At the rev-vdW-DF2 on r2SCAN+rVV10 geometries level, the reaction Si-O + HF → Si-F + H-O of one molecule with one Si-O bond in non-crystalline SiO2 (one representative site, d(Si–O) = 1.63 Å, ∠Si–O–Si = 128°, attacked Si bound to 4 O, leaving O to 2 Si) (remark: barely checked against measurements; a learned potential made the glass; probably about 0.2 eV too low, to judge by coupled cluster on molecules) shows a transition-state energy (relative to the free gas and the empty glass) of 0.86 eV and an activation barrier (from the molecule's lowest state beside the bond) of 1.21 eV.

At the r²SCAN level, an O atom (bonded to 2 In and 1 Ga; 2.83 Å from the defect) at an O vacancy holding one H (charge -1; as H on metal; the missing O was bonded to 1 In and 2 Ga; nearest metals Ga at 1.9 Å, In at 2.0 Å, Ga at 2.7 Å, Zn at 3.1 Å and Zn at 3.3 Å) in a-In–Ga–Zn–O with cation ratio In:Ga:Zn = 2:1:1 (remark: not checked against measurements; a learned potential made the glass; it may ionize in a larger cell; metals trap two of the electrons, and in HSE06 such forms are almost never as stable as charge +1; without the cell's charged background, about 0.2 eV higher per unit of positive charge; with the core hole its sign may differ) shows an initial-state O 1s binding-energy shift (relative to its element's mean in the defect-free film) of 0.23 eV and an initial-state O 1s binding-energy shift (relative to the same atom without the defect) of -0.08 eV.

At the r²SCAN level, an O atom (bonded to 2 Ga and 1 Zn; 3.49 Å from the defect) at interstitial H (charge -1; as a hydroxyl; nearest metals Ga at 2.4 Å, Zn at 2.6 Å, In at 2.8 Å, In at 2.9 Å and Ga at 3.2 Å) in a-In–Ga–Zn–O with cation ratio In:Ga:Zn = 1:4:1 (remark: such values missed their lab check; a learned potential made the glass; metals trap two of the electrons, and in HSE06 such forms are almost never as stable as charge +1) shows a quadrupole coupling C_Q of ¹⁷O of 6.35 MHz and a field-gradient asymmetry η of 0.69.

According to DD-PBE0 on HSE06 geometries, Ru on Hf's site in monoclinic HfO2 [P21/c] (charge -3, spin 1/2, about C1 symmetry, nucleus: O with 3 Hf at 2.04 to 2.13 Å, 3.14 Å from the atom with the most spin) (remark: this charge is never the stable one) has an isotropic ¹⁷O hyperfine coupling a of -2.43 MHz, an axial ¹⁷O hyperfine coupling b (A∥ = a + 2b) of -0.59 MHz and a net spin on the atom (in its Voronoi cell) of 0.005 electrons.

At the HSE06 on r2SCAN geometries level, an O atom (bonded to 1 In, 1 Ga and 1 Zn; 3.80 Å from the defect) at an O vacancy (charge +2; the missing O was bonded to 1 In, 2 Ga and 1 Zn; nearest metals Ga at 2.3 Å, In at 2.4 Å, Ga at 2.5 Å, Ga at 2.8 Å and Zn at 2.9 Å) in amorphous InGaZnO4 (a-InGaZnO4) (remark: such values missed their lab check; a learned potential made the glass; the sign means little, as η is near 1) shows a quadrupole coupling C_Q of ¹⁷O of 4.65 MHz.

According to r²SCAN, a single N-for-O substitution in an amorphous oxide with cation composition In:Ga:Zn = 5:1:6 (charge -1, as a nitride ion, with N bonded to Zn at 1.95 Å, Zn at 1.99 Å, In at 2.13 Å, In at 2.14 Å) (remark: a learned potential made the glass; in a larger cell the conduction band may take its electrons) has a highest harmonic wavenumber of the defect's atoms, with the host held of 652 cm-1 and a Bader charge of that N of -1.48 e.

According to RPBE//rev-vdW-DF2, the reaction SiI3N(CH3)2* → N(CH3)2* + SiI3* on Si-terminated C49-TiSi2(021) (axes a < c < b) (remark: not checked against measurements; the surface itself rearranges; an adsorbate has partly split) has a reaction energy (each species adsorbed separately) of -0.63 eV.

According to ωB97X-D3(BJ), gaseous HfCpCl (name: chloro(cyclopentadienyl)hafnium) (remark: a ground state's spin is unsure) has a shortest Hf-C distance (center to ligand) of 2.486 Å, a longest Hf-C distance (center to ligand) of 2.517 Å, a Hf-Cl distance of 2.343 Å and a Cl-Hf-Cp angle of 179 degrees.

At the harmonic transition-state theory on r2SCAN+rVV10//rev-vdW-DF2 level, bond cleavage in HCOOH* yielding HCOO* and H* on the (0001) facet of Ru after preadsorption of 1.3 C5H4Et per nm² (slab area 1.59 × 10⁻¹⁴ cm² per cell) (remark: the same calculation in rev-vdW-DF2 missed its lab check on clean surfaces' barriers; any barrier to entering the layer is left out) shows a log10 of the reaction probability per collision from the gas (300 °C, if the layer doesn't block it) of 0.0.

According to r2SCAN+rVV10, o-ZrO2 (Pca21) with Ge on 12.5% of cation sites in a clustered arrangement (unclamped Zr28Ge4O64 supercell, homogeneous polarization inversion that interconverts the polar and nonpolar layers) has a mean travel of the anions relative to the cations of 0.385 Å and an effective charge of an anion over its travel of -1.93 e.

According to r2SCAN with HSE06 band edges, an interstitial boron atom in zinc-blende AlP [F-43m] (remark: a lower state may be missing; such peaks were too low in GaN) has an emission peak if radiative (electron capture at charge +2) of 0.92 eV.

At the RPA+rSE@PBEsol//r2SCAN+rVV10 level, SiH4 adsorbate on a hydroxylated TiO2(001) anatase surface with a terminal OH coverage of 4.7 per nm² (molecularly adsorbed at 0.78 per nm²) (remark: not checked against measurements; the real surface's reconstruction is left out) shows an adsorption energy (negative if bound) of -0.28 eV.

At the ωB97M-V/SMD//B3LYP-D4 level, the wet-etch step in which aqueous OH⁻ breaks the Ge-O bond of the GeO2 cluster model Ge(OH)3-OGe(OH)3 (1 M etchant, 3 more waters treated explicitly, associative channel) (remark: this method missed its lab check) shows an electronic energy of the reactant complex relative to the separated reactants of -114.3 kJ/mol, an electronic energy of the first transition state relative to the separated reactants (Ge-O forms and H transfer) of -94.9 kJ/mol, an electronic energy of the intermediate relative to the separated reactants (adduct) of -123.7 kJ/mol, an electronic energy of the second transition state relative to the separated reactants (Ge-O breaks) of -95.1 kJ/mol and an electronic energy of the product complex relative to the separated reactants of -105.3 kJ/mol.

At the RPBE level, a supported Mo_5 cluster on bare RuAl(110) (no chemical reaction with the support) (remark: the same calculation in r2SCAN+rVV10 missed its lab check) shows an energy of the heaped or upright form less the flat-lying form of 0.46 eV.

According to RPBE + a wind-force scattering model, the exchange of a solute Pd atom with a neighboring Mo vacancy in cubic Mo [Im-3m] (d = 2.73 Å, Δ(x, y, z) = (0.5, 0.5, 0.5) in fractional coordinates) (remark: the same calculation in r2SCAN missed its lab check; its sign is often wrong in transition metals) has an electron-wind coefficient K, the wind's effective charge times the resistivity (negative if pushed along the electron flow) (current along the jump) of -138 μΩ cm.

According to HSE06, a Si dangling bond (backed by one Ge, one O and one Si) with added Cl near the interface of HfO2/SiO2 on Si0.5Ge0.5(001) strained to Si (0.6 Å into the Si0.5Ge0.5 from interface 1, the upper (001) face of Si0.5Ge0.5 against SiO2) (remark: one site in one model) has a net spin moment (charge state 0) of 0.00 μB, a length of the Cl atom's shortest bond, to Si (charge state 0) of 2.074 Å and an intrinsic atomic orbital (IAO) charge of the Cl atom (charge state 0) of -0.28 e.